{"compound": "hexagonal Ba₇F₁₂Cl₂", "space_group": "P6̄", "system": "neutral missing chlorine atom (15-fold site), 42-atom cell", "method": "r²SCAN", "total spin moment per cell [Bohr magnetons]": 1, "largest atomic spin magnetic moment [Bohr magnetons]": 0.016}
{"compound": "rhombohedral KLuO₂ (112̄0) surface", "space_group": "R3̄m", "system": "5.0 Å film", "method": "GGA-PBEsol", "ionisation energy [eV]": 3.4}
{"compound": "monoclinic ZrTeSe", "space_group": "Cm", "method": "GGA-PBEsol", "bulk modulus K [GPa]": 74}
{"compound": "WMoS2Se2", "space_group": "P2/m", "system": "sheet, 1 layer", "method": "HISS+SOC", "remark": "doubtful", "electron affinity χ [eV]": 4.3}